Q: What does r2SCAN+rVV10//rev-vdW-DF2 give for the (130) surface plane of ZrSi2 (space group Cmcm) (outer planes as cut: Si/Si/ZrSi/Si at depths of 0.0/1.5/1.7/2.7 Å, axes: 3.7 × 14.8 × 3.7 Å) (remark: not checked against measurements; the surface reconstructs far from this termination)?
A: The workfunction is 4.36 eV.
In experiments on ZrSi2 (Cmcm), the work function is 3.8 eV (298 K).

Task: estimate the rev-vdW-DF2 result for the (110) surface plane of Ni2Si (space group Pnma) (outer planes as cut: Ni/Ni/Ni/Si at depths of 0.0/0.2/0.6/0.8 Å, axes: 5.0 × 3.7 × 7.0 Å) (remark: not checked against measurements).
Answer: workfunction 4.85 eV
When Ni2Si (Pnma) is measured, the work function is 4.94 eV.